DFT results

We ran DFT-r2SCAN on Eu(BH4)2 [Pbcn] and found that its main component Vzz of the EFG tensor at Eu is 7.58 ×10²¹ V/m², its asymmetry parameter of the electric field gradient at Eu is 0.38, its magnitude of the Eu quadrupole coupling constant is 166 MHz, its highest-frequency Eu NQR line is 48.3 MHz, its main component Vzz of the EFG tensor at B is 0.28 ×10²¹ V/m² and its asymmetry parameter of the electric field gradient at B is 0.33.
We ran r2SCAN+U on monoclinic Li₃Ni₂SbO₆ [No. 12] and found that its main component Vzz of the EFG tensor at Ni is 0.56 ×10²¹ V/m², its asymmetry parameter of the electric field gradient at Ni is 0.36, its magnitude of the Ni quadrupole coupling constant is 2.18 MHz, its highest-frequency Ni NQR line is 1.11 MHz, its main component Vzz of the EFG tensor at Sb is -2.55 ×10²¹ V/m² and its asymmetry parameter of the electric field gradient at Sb is 0.83.
We ran r2SCAN+rVV10 on rhombohedral BaAg₆Cl₁₂ [No. 148] and found that its main component Vzz of the EFG tensor at Ag is -1.26 ×10²¹ V/m², its asymmetry parameter of the electric field gradient at Ag is 0.44, its main component Vzz of the EFG tensor at Ba is 10.6 ×10²¹ V/m², its asymmetry parameter of the electric field gradient at Ba is 0.00, its magnitude of the Ba quadrupole coupling constant is 60.4 MHz and its highest-frequency Ba NQR line is 30.2 MHz.
When trigonal LiSrScCl₆ [No. 163] is calculated with r2SCAN+rVV10, the main component Vzz of the EFG tensor at Cl is 5.27 ×10²¹ V/m², the asymmetry parameter of the electric field gradient at Cl is 0.70, the magnitude of the Cl quadrupole coupling constant is 10.4 MHz and the highest-frequency Cl NQR line is 5.61 MHz.
We ran DFT-r2SCAN on YSn5 [Pmmn] and found that its main component Vzz of the EFG tensor at Y is 1.99 ×10²¹ V/m² and its asymmetry parameter of the electric field gradient at Y is 0.99.
We ran r2SCAN+U on trigonal AcCoTcO₆ [No. 149] and found that its main component Vzz of the EFG tensor at Tc is -13.6 ×10²¹ V/m², its asymmetry parameter of the electric field gradient at Tc is 0.04, its magnitude of the Tc quadrupole coupling constant is 42.3 MHz, its highest-frequency Tc NQR line is 7.06 MHz, its main component Vzz of the EFG tensor at O is -3.54 ×10²¹ V/m² and its asymmetry parameter of the electric field gradient at O is 0.39.
When Sr5Al2Bi6 [Pbam] is calculated with r2SCAN+rVV10, the main component Vzz of the EFG tensor at Al is 1.39 ×10²¹ V/m², the asymmetry parameter of the electric field gradient at Al is 0.10, the magnitude of the Al quadrupole coupling constant is 4.94 MHz and the highest-frequency Al NQR line is 1.48 MHz.
We ran DFT-r2SCAN on triclinic Ga₇AlO₁₂ [No. 2] and found that its main component Vzz of the EFG tensor at Al is 0.80 ×10²¹ V/m², its asymmetry parameter of the electric field gradient at Al is 0.20, its magnitude of the Al quadrupole coupling constant is 2.83 MHz and its highest-frequency Al NQR line is 0.843 MHz.
When monoclinic LiBaTiF₆ [No. 15] is calculated with r2SCAN+U, the main component Vzz of the EFG tensor at Li is -0.03 ×10²¹ V/m², the asymmetry parameter of the electric field gradient at Li is 0.40, the magnitude of the Li quadrupole coupling constant is 0.029 MHz, the highest-frequency Li NQR line is 0.015 MHz, the main component Vzz of the EFG tensor at Ba is -7.78 ×10²¹ V/m² and the asymmetry parameter of the electric field gradient at Ba is 0.39.
When tetragonal gadolinium vanadate [No. 125] is calculated with DFT-r2SCAN, the main component Vzz of the EFG tensor at Gd is 12.3 ×10²¹ V/m², the asymmetry parameter of the electric field gradient at Gd is 0.00, the magnitude of the Gd quadrupole coupling constant is 378 MHz, the highest-frequency Gd NQR line is 189 MHz, the main component Vzz of the EFG tensor at V is -7.38 ×10²¹ V/m² and the asymmetry parameter of the electric field gradient at V is 0.00.
We ran DFT-r2SCAN on monoclinic Sc₆CP₂Se₃ [No. 12] and found that its main component Vzz of the EFG tensor at C is -0.65 ×10²¹ V/m², its asymmetry parameter of the electric field gradient at C is 0.15, its main component Vzz of the EFG tensor at P is -0.31 ×10²¹ V/m² and its asymmetry parameter of the electric field gradient at P is 0.94.
We ran DFT-r2SCAN on tetragonal MgCo₂Ge₂ [No. 139] and found that its main component Vzz of the EFG tensor at Mg is -0.69 ×10²¹ V/m², its asymmetry parameter of the electric field gradient at Mg is 0.00, its magnitude of the Mg quadrupole coupling constant is 3.34 MHz, its highest-frequency Mg NQR line is 1.00 MHz, its main component Vzz of the EFG tensor at Co is -1.46 ×10²¹ V/m² and its asymmetry parameter of the electric field gradient at Co is 0.00.